Simulation summary

DFT-PBE predicts that the V$_{\mathrm{Pb}}^{×}$ defect (3-fold site) in red lead (Pb$_3$O$_4$) (28-site supercell, μ_O at the O-rich limit) (remark: doubtful: it includes the strain energy of another functional's geometry) has a formation energy of 2.1 eV.

DFT-PBEsol predicts that the TiNbSi$_4$(110) surface (space group F222, #22) (thickness t = 6.2 Å) has a density of states within about 0.2 eV of the Fermi level of 0.634 states/eV per atom.

DFT-PBEsol predicts that the C54-TiSi$_2$(001) surface (thickness t = 10.6 Å) has a mean distance to the nearest neighbour of 2.513 Å, a distance between the film's outermost nuclei of 8.524 Å and a shortest distance between two atoms of 2.489 Å.

PBE+D3(BJ) gives a sheet of LaYGeI$_2$ (space group R3m, #160) (2L) (remark: doubtful) an electron affinity of 4.7 eV.

AM05 gives GeCSi$_3$ (space group Cm, #8) a density of states within about 0.4 eV of the Fermi level of 0.086 states/eV per atom.

DFT (r2SCAN) gives the rock salt AgCl(001) surface (thickness t = 5.4 Å) an ionization potential of 6.0 eV. As measured, AgCl (Fm-3m) has an ionisation energy of 7.55 eV (UPS).

PET-OMAD-S (machine-learned potential) gives the (010) surface of HfWO4 (space group Cmmm) (14.0 Å film) a surface energy of 1.0 J/m².

BLYP predicts that the (110) facet of orthorhombic tridymite (SiO$_2$) (space group C222$_1$, #20) (thickness t = 13.2 Å) has an electron affinity of 4.8 eV. Measurements on SiO2 (amorphous) find an electron affinity of 0.9 eV (300 K, approximate).

DFT-PBEsol predicts that a neutral N interstitial in Na3In (space group I4/mmm) (32-atom cell) has a largest shift of a host atom of 0.389 Å.

LAK gives Fe$_2$PdCo$_3$Ni$_3$ (space group P31m, #157) a density of states within about 0.4 eV of the Fermi level of 0.830 states/eV per atom, a spin polarisation near the Fermi level of -71.78 % and a largest spin moment on one atom of 3.011 μB.

SCAN predicts that the columbite TiO$_2$(001) surface (thickness t = 4.9 Å) (remark: doubtful: it includes the strain energy of another functional's geometry) has a surface energy of 1.2 J/m². When TiO2 (rutile, P42/mnm) is measured, the mean surface energy is 2.2 J/m² (calorimetry).

DFT-PBE predicts that the Fe$_2$CoPd(110) surface (space group P4/mmm, #123) (thickness t = 3.9 Å) has a density of states within about 0.2 eV of the Fermi level of 0.889 states/eV per atom and a largest spin moment on one atom of 2.959 μB.

DFT (r2SCAN) predicts that the Mo$_{\mathrm{Re}}$ defect in TaRe (space group Cmmm, #65) (1 out of 16) (remark: doubtful: it includes the strain energy of another functional's geometry) has a substitution energy of 0.0 eV.

PBE+D3(BJ) predicts that the N$_{\mathrm{C}}$ defect (site 6 of 6) in SnSi$_5$C$_6$ (space group P3m1, #156) (with 16.7% nitrogen) (remark: doubtful: the moment doesn't fit the electron count, so bands are partly filled on this k-mesh) has a net spin moment of the cell of 0.882 μB and a largest spin moment on one atom of 0.367 μB.

PET-OMat-S (machine-learned potential) predicts that Bi$_2$Ta$_3$NbGe$_4$Sb$_2$ (space group I4mm, #107) has a shear modulus (Hill average) of 69.68 GPa, a Young's modulus (Hill average) of 175.5 GPa, a highest zone-centre vibration of the computed cell of 238.9 cm⁻¹, an energy of mixing from BiNb2Ge2Sb and BiTa2Ge2Sb in the P4mm structure of -3.060 meV/atom, a Poisson's ratio (Hill average) of 0.259 and a longitudinal speed of sound in a polycrystal of 4.431 km/s.

DFT (LDA) gives RuZnB$_4$ (space group Pmm2, #25) a density of states within about 0.4 eV of the Fermi level of 0.371 states/eV per atom.